Simulation summary

crystal & symmetry & theory & result \\
\hline
cubic ordered LaIn$_{0.125}$Al$_{0.875}$O$_{3}$ & Pm-3m, cubic & DFT-r2SCAN & avg. Bader charge (La) 2.16 e; avg. Bader charge (In) 2.01 e; avg. Bader charge (Al) 2.59 e; avg. Bader charge (O) -1.56 e \\
monoclinic SrGeTe$_{3}$ & P2$_{1}$/c, monoclinic & r2SCAN+rVV10 & principal component of the electric field gradient at the strontium site 2.96 ×10²¹ V/m²; η$_{Q}$(Sr) 0.66; magnitude of the Sr quadrupole coupling constant 21.8 MHz; highest NQR transition frequency for Sr 3.51 MHz; principal component of the electric field gradient at the germanium site -6.44 ×10²¹ V/m²; η$_{Q}$(Ge) 0.55 \\
tetragonal ordered Sr$_{4}$As$_{2.5}$P$_{0.5}$ & I-4, tetragonal & r2SCAN+rVV10 & shortest Sr–P bond length 3.08 angstrom; shortest Sr–As bond length 3.12 angstrom \\
monoclinic AgCuInF$_{6}$ & C2/c, monoclinic & r2SCAN+U & energy above the hull (EAH) 47 meV per atom; density 5.07 g cm⁻³ \\